Computed values

OH-terminated a-SiO$_{2}$, 4.1 OH/nm², etch step (*O)2Si(OH)2 + HF(g) → (*O)SiF(OH)2 + *OH (HF breaking the Si-O back bond), at a site where one Si atom starts bonded to O at 1.60, O at 1.63, O at 1.64, O at 1.64 Å, 1.45 nm² cell by transition-state theory on r²SCAN+rVV10 (remark: this method missed its lab check on barriers; one patch of a glass that a learned potential made; one site of one small amorphous model; the surface is metastable, as it has a lower form) → log10 of the rate constant (s⁻¹) from the adsorbed state at 25 °C -6.1, log10 of the rate constant (s⁻¹) from the adsorbed state at 250 °C 1.9, log10 of the rate constant (s⁻¹) from the adsorbed state at 600 °C 6.1